DFT results

| Crystal | Case | Method | Remark | Standard potential E° vs. SHE [V] |
|---|---|---|---|---|
| the aqueous half-reaction [Fe(C6H5O7)(H2O)3] + e⁻ ⇌ [Fe(C6H5O7)(H2O)3]⁻ | ligand, in any protonation state: citrate | ωB97M-V/SMD//B3LYP-D4 with 12 explicit outer waters | the method's mean absolute error on like measurements is 0.19 V | 0.69 |